1. C at the Σ7 (321)[-111] symmetric tilt grain boundary in fcc Rh, interstitial, 3.7 solute atoms per nm²: DFT-r2SCAN minimum C-Rh internuclear distance 1.96 Å, Bader charge of the C solute -0.52 e, normal expansion relative to the clean grain boundary 0.25 Å